Simulation summary

1. α-Al2O3 in R-3c, C on O's site next to Si on Al's site: HSE E$_{bind}$ (C$_\text{O}^{+2}$ + Si$_\text{Al}^{+1}$ → (C$_\text{O}$–Si$_\text{Al}$)$^{+3}$, positive if bound) -0.14 eV, E$_{bind}$ (C$_\text{O}^{+1}$ + Si$_\text{Al}^{+1}$ → (C$_\text{O}$–Si$_\text{Al}$)$^{+2}$, positive if bound) 0.45 eV, E$_{bind}$ (C$_\text{O}^{0}$ + Si$_\text{Al}^{+1}$ → (C$_\text{O}$–Si$_\text{Al}$)$^{+1}$, positive if bound) 0.81 eV, E$_{bind}$ (C$_\text{O}^{-1}$ + Si$_\text{Al}^{+1}$ → (C$_\text{O}$–Si$_\text{Al}$)$^{0}$, positive if bound) 1.47 eV, E$_{bind}$ (C$_\text{O}^{-2}$ + Si$_\text{Al}^{+1}$ → (C$_\text{O}$–Si$_\text{Al}$)$^{-1}$, positive if bound) 2.08 eV, E$_{bind}$ (C$_\text{O}^{-2}$ + Si$_\text{Al}^{-1}$ → (C$_\text{O}$–Si$_\text{Al}$)$^{-3}$, positive if bound) 1.06 eV
2. baddeleyite-type HfO$_{2}$, lithium-zirconium pair (Li$_\text{i}$–Zr$_\text{Hf}$): HSE (remark: some electrons of Zr_Hf–Li_i(-1) may be the host's own; some electrons of Li_i(-1) may be the host's own) E$_{bind}$ (E$_{F}$ at the CBM, positive if bound) 0.22 eV
3. MgO in Fm-3m, Na on Mg's site next to interstitial H: HSE E$_{bind}$ (E$_{F}$ at the VBM, positive if bound) 0.55 eV, E$_{bind}$ (E$_{F}$ at midgap, positive if bound) 0.83 eV, E$_{bind}$ (E$_{F}$ at the CBM, positive if bound) -0.28 eV, E$_{bind}$ (neutral pair from neutral constituents, positive if bound) 6.07 eV
4. 3C-SiC, vacancy-phosphorus pair (V$_\text{C}$–P$_\text{Si}$): r²SCAN E$_{bind}$ (P$_\text{Si}^{+1}$ + V$_\text{C}^{+2}$ → (P$_\text{Si}$–V$_\text{C}$)$^{+3}$, positive if bound) -0.85 eV, E$_{bind}$ (P$_\text{Si}^{+1}$ + V$_\text{C}^{+1}$ → (P$_\text{Si}$–V$_\text{C}$)$^{+2}$, positive if bound) 0.18 eV, E$_{bind}$ (P$_\text{Si}^{+1}$ + V$_\text{C}^{0}$ → (P$_\text{Si}$–V$_\text{C}$)$^{+1}$, positive if bound) 0.92 eV
5. diamond cubic Si in Fd-3m, Sn on Si's site next to interstitial O: HSE E$_{bind}$ (Sn$_\text{Si}^{0}$ + O$_\text{i}^{0}$ → (Sn$_\text{Si}$–O$_\text{i}$)$^{0}$, positive if bound) -0.13 eV
6. h-BN, vacancy-vacancy pair (V$_\text{N}$–V$_\text{B}$): HSE (remark: the host may rearrange around v_B–v_N(+2); v_B can rearrange into a lower defect) E$_{bind}$ (E$_{F}$ at the VBM, positive if bound) 3.79 eV
7. 2H-MoS$_{2}$, niobium-chlorine pair (Nb$_\text{Mo}$–Cl$_\text{S}$): HSE E$_{bind}$ (Cl$_\text{S}^{+1}$ + Nb$_\text{Mo}^{-1}$ → (Cl$_\text{S}$–Nb$_\text{Mo}$)$^{0}$, positive if bound) 0.71 eV, E$_{bind}$ (Cl$_\text{S}^{0}$ + Nb$_\text{Mo}^{-1}$ → (Cl$_\text{S}$–Nb$_\text{Mo}$)$^{-1}$, positive if bound) 0.23 eV
8. zircon-type HfSiO$_{4}$, aluminum-aluminum pair (Al$_\text{Si}$–Al$_\text{Si}$): HSE E$_{bind}$ (Al$_\text{Si}^{0}$ + Al$_\text{Si}^{0}$ → (Al$_\text{Si}$–Al$_\text{Si}$)$^{0}$, positive if bound) 0.85 eV, E$_{bind}$ (Al$_\text{Si}^{-1}$ + Al$_\text{Si}^{-1}$ → (Al$_\text{Si}$–Al$_\text{Si}$)$^{-2}$, positive if bound) -0.25 eV
9. β-Ga$_{2}$O$_{3}$, fluorine-carbon pair (F$_\text{O}$–C$_\text{O}$): PBE0 E$_{bind}$ (C$_\text{O}^{0}$ + F$_\text{O}^{+1}$ → (C$_\text{O}$–F$_\text{O}$)$^{+1}$, positive if bound) 0.12 eV, E$_{bind}$ (C$_\text{O}^{-2}$ + F$_\text{O}^{+1}$ → (C$_\text{O}$–F$_\text{O}$)$^{-1}$, positive if bound) 1.50 eV
10. hexagonal La2O3 in P-3m1, Ge on La's site next to Si on La's site: HSE E$_{bind}$ (Fermi level at the host's own trapped hole's level, positive if bound) -0.13 eV, E$_{bind}$ (E$_{F}$ at midgap, positive if bound) -0.13 eV, E$_{bind}$ (neutral pair from neutral constituents, positive if bound) 2.65 eV
11. B4 ZnO, vacancy-sulfur pair (V$_\text{Zn}$–S$_\text{O}$): PBE0 (remark: S_O–v_Zn can rearrange into a lower defect) E$_{bind}$ (S$_\text{O}^{0}$ + V$_\text{Zn}^{+1}$ → (S$_\text{O}$–V$_\text{Zn}$)$^{+1}$, positive if bound) 2.93 eV, E$_{bind}$ (S$_\text{O}^{0}$ + V$_\text{Zn}^{0}$ → (S$_\text{O}$–V$_\text{Zn}$)$^{0}$, positive if bound) 2.22 eV, E$_{bind}$ (S$_\text{O}^{0}$ + V$_\text{Zn}^{-2}$ → (S$_\text{O}$–V$_\text{Zn}$)$^{-2}$, positive if bound) 0.69 eV
12. alpha-quartz SiO$_{2}$, hydrogen-carbon pair (H$_\text{i}$–C$_\text{O}$): r²SCAN E$_{bind}$ (C$_\text{O}^{0}$ + H$_\text{i}^{+1}$ → (C$_\text{O}$–H$_\text{i}$)$^{+1}$, positive if bound) 1.04 eV, E$_{bind}$ (C$_\text{O}^{-1}$ + H$_\text{i}^{+1}$ → (C$_\text{O}$–H$_\text{i}$)$^{0}$, positive if bound) 4.52 eV, E$_{bind}$ (C$_\text{O}^{0}$ + H$_\text{i}^{-1}$ → (C$_\text{O}$–H$_\text{i}$)$^{-1}$, positive if bound) 4.37 eV
13. HfZrO4 in Pc, Ga on Hf's site next to La on Hf's site, an ordered alloy: HSE (remark: the host may rearrange around Ga_Hf–La_Hf(+1); a lower state of Ga_Hf–La_Hf(+1) may be missing; the host may rearrange around La_Hf(+1)) E$_{bind}$ (Ga$_\text{Hf}^{0}$ + La$_\text{Hf}^{+1}$ → (Ga$_\text{Hf}$–La$_\text{Hf}$)$^{+1}$, positive if bound) 1.59 eV
14. beta-Si$_{3}$N$_{4}$, carbon-carbon pair (C$_\text{Si}$–C$_\text{N}$): HSE E$_{bind}$ (C$_\text{N}^{+1}$ + C$_\text{Si}^{+1}$ + h⁺ → (C$_\text{N}$–C$_\text{Si}$)$^{+3}$, positive if bound) 0.69 eV, E$_{bind}$ (C$_\text{N}^{+1}$ + C$_\text{Si}^{+1}$ → (C$_\text{N}$–C$_\text{Si}$)$^{+2}$, positive if bound) 0.66 eV, E$_{bind}$ (C$_\text{N}^{+1}$ + C$_\text{Si}^{0}$ → (C$_\text{N}$–C$_\text{Si}$)$^{+1}$, positive if bound) 0.88 eV, E$_{bind}$ (C$_\text{N}^{0}$ + C$_\text{Si}^{0}$ → (C$_\text{N}$–C$_\text{Si}$)$^{0}$, positive if bound) 1.13 eV, E$_{bind}$ (C$_\text{N}^{-1}$ + C$_\text{Si}^{0}$ → (C$_\text{N}$–C$_\text{Si}$)$^{-1}$, positive if bound) 0.95 eV, E$_{bind}$ (C$_\text{N}^{-1}$ + C$_\text{Si}^{-2}$ → (C$_\text{N}$–C$_\text{Si}$)$^{-3}$, positive if bound) 0.03 eV
15. zinc-blende SiGe, vacancy-vacancy pair (V$_\text{Si}$–V$_\text{Ge}$), an ordered alloy: HSE (remark: v_Ge–v_Si can rearrange into a lower defect; v_Ge(-2) can rearrange into a lower defect) E$_{bind}$ (V$_\text{Ge}^{-2}$ + V$_\text{Si}^{-1}$ → (V$_\text{Ge}$–V$_\text{Si}$)$^{-3}$, positive if bound) 1.57 eV
16. cubic InP in F-43m, zinc-zinc pair (Zn$_\text{In}$–Zn$_\text{In}$): HSE (remark: the host may rearrange around Zn_In–Zn_In(0)) E$_{bind}$ (E$_{F}$ at the VBM, positive if bound) 0.17 eV, E$_{bind}$ (neutral pair from neutral constituents, positive if bound) 0.17 eV